Formula; Method; Zn–C internuclear separation for the new bond in the second-listed product [Å]; Zn–C Mayer bond order in the second product (new bond); q(Zn) (Hirshfeld, second product) [e]
vapor-phase ligand metathesis of W(CH₃)₆ with Zn(C₂H₅)₂ giving W(C₂H₅)(CH₃)₅ and Zn(C₂H₅)(CH₃); ωB97X-D3(BJ); 1.94; 1.01; 0.48